Simulation summary

[GGA-PBEsol] ZnBa, film with its surfaces parallel to the (110) planes, thickness ~11 Å, Zr replacing the outermost Ba atoms: density of states N(E) averaged over approximately EF ± 0.2 eV = 1.159 states/eV per atom
[HSE12s] Al3CuFe2, film with its surfaces parallel to the (110) planes, thickness ~8 Å, Mn replacing the outermost Cu atoms: density of states N(E) averaged over approximately EF ± 0.2 eV = 0.220 states/eV per atom, spin polarization near the Fermi level = -1.48 %, maximum site-projected spin moment = 4.149 μB
[SCAN+rVV10] Pt8Fe, film with its surfaces parallel to the (100) planes, t_film ≈ 8 Å, surface ∥ parent {110}_cubic: density of states N(E) averaged over approximately EF ± 0.2 eV = 0.972 states/eV per atom, spin polarization near the Fermi level = -8.61 %, maximum site-projected spin moment = 3.506 μB
[HISS+SOC] Ga2Y2Mg (100) surface (P4/mbm), 11.0 Å thick layer: density of states N(E) averaged over approximately EF ± 0.2 eV = 0.527 states/eV per atom
[GGA-PBEsol] Pd2CeSi2, film with its surfaces parallel to the (100) planes, thickness ~8 Å, Ca replacing the outermost Ce atoms (remark: doubtful): density of states N(E) averaged over approximately EF ± 0.2 eV = 1.022 states/eV per atom, spin polarization near the Fermi level = 16.74 %, maximum site-projected spin moment = 0.161 μB
[HSE] Zr5NbC5 (C2/m), (100) surface, 9.8 Å film: density of states N(E) averaged over approximately EF ± 0.2 eV = 0.293 states/eV per atom
[GGA-PBEsol] TiMo3 (P21/m), (010) surface, 6.6 Å film: density of states N(E) averaged over approximately EF ± 0.2 eV = 1.049 states/eV per atom
[BLYP] Sn (tin), film with its surfaces parallel to the (110) planes, thickness ~8 Å, Bi replacing the outermost Sn atoms: density of states N(E) averaged over approximately EF ± 0.2 eV = 0.481 states/eV per atom
[r²SCAN+D3(BJ)-ATM+SOC] Rh5W (P-62m): density of states N(E) averaged over approximately EF ± 0.2 eV = 1.014 states/eV per atom
[HSE] Ni2TbB2C (100) surface (I4/mmm), 3.5 Å thick layer: density of states N(E) averaged over approximately EF ± 0.2 eV = 0.231 states/eV per atom, spin polarization near the Fermi level = 19.66 %, maximum site-projected spin moment = 5.968 μB
[HSE12s] IrTaSi (001) surface (Pnma), 7.3 Å thick layer: density of states N(E) averaged over approximately EF ± 0.2 eV = 0.463 states/eV per atom
[HISS] AlInSc, film with its surfaces parallel to the (11-20) planes, thickness ~14 Å, Cd replacing the outermost Al atoms: density of states N(E) averaged over approximately EF ± 0.2 eV = 0.385 states/eV per atom
[r²SCAN] AlCoIrMn (F-43m): density of states N(E) averaged over approximately EF ± 0.2 eV = 0.486 states/eV per atom, average Fermi velocity = 2.111 10⁵ m/s, spin polarization near the Fermi level = 50.57 %, shear modulus (VRH average) = 110.7 GPa, Young's modulus (Voigt–Reuss–Hill average) = 281.2 GPa, elastic constant C11 = 297.1 GPa
[LDA] AlIn5As3Sb3 (010) surface (Amm2), 8.6 Å thick layer: density of states N(E) averaged over approximately EF ± 0.2 eV = 0.445 states/eV per atom
[vdW-DF2] NiPd5 (10-10) surface (R32), 6.7 Å thick layer: density of states N(E) averaged over approximately EF ± 0.2 eV = 1.419 states/eV per atom, maximum site-projected spin moment = 1.046 μB
[r²SCAN+rVV10] B20 nickel monosilicide (001) surface, 8.9 Å thick layer: density of states N(E) averaged over approximately EF ± 0.2 eV = 0.280 states/eV per atom
[GGA-PBEsol] Cu2Pd5Hf (100) surface (I4/mmm), 10.0 Å thick layer: density of states N(E) averaged over approximately EF ± 0.2 eV = 0.260 states/eV per atom
[r²SCAN] Sn3Pd2 (0001) surface (P6_3/mmc), 6.5 Å thick layer: density of states N(E) averaged over approximately EF ± 0.2 eV = 0.497 states/eV per atom
[GGA-PBEsol] ZnYMgCa (P4mm): density of states N(E) averaged over approximately EF ± 0.2 eV = 0.883 states/eV per atom, average Fermi velocity = 2.789 10⁵ m/s, shear modulus (VRH average) = 21.51 GPa, Young's modulus (Voigt–Reuss–Hill average) = 54.56 GPa, elastic constant C11 = 63.14 GPa, elastic constant C12 = 26.81 GPa
[EV93] Ag6Au2Mn (001) surface (C2/m), 12.1 Å thick layer: density of states N(E) averaged over approximately EF ± 0.2 eV = 0.359 states/eV per atom, maximum site-projected spin moment = 4.070 μB
[LDA] Al2Ni, film with its surfaces parallel to the (100) planes, approx. thickness: 13 Å, orientation: {111} (parent cubic basis), substitution: Si for outermost Al (remark: doubtful): density of states N(E) averaged over approximately EF ± 0.2 eV = 0.427 states/eV per atom
[GGA-PBEsol] MoSi3C4 (Cm): density of states N(E) averaged over approximately EF ± 0.2 eV = 0.354 states/eV per atom, shear modulus (VRH average) = 115.1 GPa, Young's modulus (Voigt–Reuss–Hill average) = 293.2 GPa, Poisson's ratio νH in the Hill approximation = 0.274, speed of sound (longitudinal, polycrystalline) = 9.257 km s⁻¹, transverse elastic wave velocity in the polycrystal = 5.168 km s⁻¹
[optB88-vdW] CuLa3 (110) surface (P4/mmm), 5.1 Å thick layer: density of states N(E) averaged over approximately EF ± 0.2 eV = 1.425 states/eV per atom
[LDA] BiSc3Te2, film with its surfaces parallel to the (001) planes, about 12 Å thick, orientation given in the ordered crystal's axes, with selenium in place of the outermost tellurium: density of states N(E) averaged over approximately EF ± 0.2 eV = 0.865 states/eV per atom